Simulation summary

Within DFT-PBE, CaFe2Te4 (Imma) is found to have an average volume per atom of 28.3 A^3/atom.
Within DFT-PBEsol, GeO₈SiSn₂ (Cmmm, orthorhombic) (+1.2% uniaxial strain along [001]) is found to have a lowest zone-centre optic mode frequency (negative when imaginary) of 119.6 cm-1, a mean clamped-ion dielectric constant of 4.413 and a direction-averaged n(0) of 2.101.
Within PET-OMAD-S (machine-learned potential), GePdPtSi (Pm, monoclinic) (at 2.5 GPa) is found to have an average volume per atom of 15.1 A^3/atom.
SnO₂ (tin(IV) oxide) (P6₃mc, hexagonal) (+3% biaxial strain in the (0001) plane) was studied in PBE+D3(BJ), where its a-axis length equals 3.329 Å, its c lattice constant equals 8.376 Å, its density equals 6.228 g/cm^3, its avg. NN distance rNN equals 2.144 Å, its shortest bond length from Sn to its first coordination sphere equals 2.140 Å and its largest Sn–ligand distance in the first coordination shell equals 2.152 Å. Experimentally, unstrained SnO2 (P42/mnm) has a density of 7 g/cm³ (288 to 298 K).
β-Si3N4 (P63/m) was studied in HSE06@PBE, where its computed energy gap equals 5.86 eV. As measured, Si3N4 (amorphous) has a band gap of 5.0 eV (approximate value).
Bi₂GdY (R-3m, rhombohedral) (on the lattice of GdYSb2) was studied in DFT-PBE, where its maximum site-projected spin moment equals 6.770 μ_B.
Within DFT-r2SCAN, Na₃PaF₈ (sodium octafluoroprotactinate) (I4/mmm, tetragonal) is found to have a low-frequency dielectric constant of 6.1.
WN (tungsten mononitride) (P6₃mc, hexagonal) was studied in DFT-PBE, where its density of states N(E) averaged over approximately EF ± 0.2 eV equals 0.713 states/eV per atom, its mean Fermi speed equals 3.464 10⁵ m/s and its total energy with respect to the I4/mmm structure equals 11.48 meV atom⁻¹.
Within MS2, an ultrathin sheet of TaS₂ (tantalum disulphide) (+2% biaxial strain in its plane) is found to have a work function of 6.11 eV.
CoNiPtSi₆ (P3m1, trigonal) (at 4.5 GPa) was studied in DFT-PBE, where its average volume per atom equals 13.8 A^3/atom.
TiP (titanium(III) phosphide) (Fm-3m, cubic) (started as rocksalt) was studied in DFT-PBEsol, where its density of states N(E) averaged over approximately EF ± 0.4 eV equals 0.621 states/eV per atom and its total energy with respect to the P63/mmc structure equals -35.59 meV atom⁻¹.
Hf₂NbO₈Ti (P-4m2, tetragonal) was studied in MACE-MPA-0 (machine-learned potential) (remark: without LO-TO splitting), where its highest Γ-point phonon frequency equals 679 cm-1.